Calculations on calcium manganese fluoride (CaMnF5) (C2/c, monoclinic) with PBE yield a D_calc of 3.00 g/cm^3, an energy relative to competing phases of -5 meV/atom and an atomization energy per atom of 4.74 eV atom⁻¹. When Cs2TeI6 (Fm-3m) is measured, the density is 4.83 g/cm³ (K2PtCl6 type, calculated from X-ray cell, X-ray powder diffraction). Calculations on vacancy-ordered double perovskite cesium hexaiodotellurate with PBE yield a D_calc of 4.35 g/cm^3, an energy relative to competing phases of -64 meV/atom and an atomization energy per atom of 2.14 eV atom⁻¹. With r2SCAN+rVV10, we obtain for calcium bismuth sulfide (CaBi2S4) (I-42d, tetragonal) a D_calc of 5.77 g/cm^3 and an atomization energy per atom of 3.77 eV atom⁻¹. With vdW-DF-cx, we obtain for sodium tin nitride (NaSnN) (P63mc, hexagonal) a D_calc of 4.87 g/cm^3 and an energy relative to competing phases of 16 meV/atom.